First-principles data

r2SCAN+rVV10 run on chalcopyrite copper gallium selenide finished: ΔH_f = -0.56 eV per atom; vs measured: formation enthalpy = -316.6 kJ/mol
revPBE+D3 run on lead hafnium oxide (PbHfO3) [Pbam, orthorhombic] finished: ΔH_f = -2.49 eV per atom
HSE06+D3 run on thulium nickel borocarbide (TmNi2B2C) [I4/mmm, tetragonal] finished: ΔH_f = -0.56 eV per atom
HSE06, corrected for spin-orbit coupling run on osmium digermanide (OsGe2) [C2/m, monoclinic] finished: ΔH_f = -0.15 eV per atom